Formula  Space group  Method  Permittivity at 633 nm (ε1)  Permittivity at 633 nm (ε2)
magnesium platinum boride (MgPt12B4)  Im-3  r2SCAN  -4.8  27
Ba2AlGe  Amm2  r2SCAN  6.6  13
thulium aluminum germanide (TmAlGe)  Cmcm  r2SCAN  2.5  26
Ti3Zn2Al4  C2/m  r2SCAN  4.3  14
lanthanum sulfide (La3S5)  P63/mcm  r2SCAN  6.2  0.37
ordered Y3SiTe0.5Se1.5  C2/m  r²SCAN+rVV10  4.0  8.6
yttrium carbide (Y2C)  P-3m1  r²SCAN+rVV10  3.8  6.6
Zr4InSnC2  P-6m2  r2SCAN  2.8  17
zinc hafnium nitride (ZnHf3N2)  P63/mmc  r2SCAN  -3.8  16
Ca2MgGa3  Cm  r2SCAN  2.7  31
Y4Mg3Rh2 intermetallic  P2/m  r2SCAN  -5.5  16
lanthanum magnesium aluminum oxide (La3MgAl2O9)  P-3m1  r2SCAN  2.7  0.17
Nb12RuAu3 intermetallic  Pmmm  r2SCAN  -8.4  35
TaCu4Au5 intermetallic  P4/mmm  r2SCAN  -9.8  10
MgNiCu2 intermetallic  P4/mmm  r2SCAN  -6.2  19
SrRhAgGe  P4/nmm  r2SCAN  -4.6  13
Zr2Ag3Al2  Cmmm  r2SCAN  -3.7  23
zirconium manganese telluride (Zr6MnTe2)  P-62m  r2SCAN  1.4  24
lanthanum nickel antimonide (La2Ni3Sb4)  P-4m2  r2SCAN  1.7  15
W6Fe6C  Fd-3m  r2SCAN  -2.5  29
LaAl2 intermetallic  P63/mmc  r2SCAN  -4.3  31
lanthanum cobalt carbide (LaCoC2)  Amm2  r2SCAN  8.6  13
La2Rh5Zn2Bi intermetallic  P4/mbm  r2SCAN  5.3  21
MnPdZn2 intermetallic  Fm-3m  r2SCAN  -9.3  9.4